Calculated properties

| Formula | Symmetry | System | Functional | Remark | A_iso(¹³C) [MHz] | Anisotropic ¹³C HFC A_aniso (A∥ = A_iso + 2A_aniso) [MHz] | Atomic spin population (Voronoi partitioning) [electrons] | Site-projected net spin of s character (PAW sphere) [electrons] | l = 1 component of the spin population in the atom's PAW sphere [electrons] |
|---|---|---|---|---|---|---|---|---|---|
| 4H-silicon carbide | P63mc | Re at the Si position, 4H polytype, charge 0, spin 1/2, on the hexagonal site of Si, about Cs symmetry, nucleus: C with 3 Si at 1.88 Å and 1 Re at 2.00 Å, 2.0 Å from the atom with the most spin, mean of 3 alike | HSE06 | a mean over unlike nuclei or directions | -13.7 | 1.61 | 0.020 | -0.002 | -0.005 |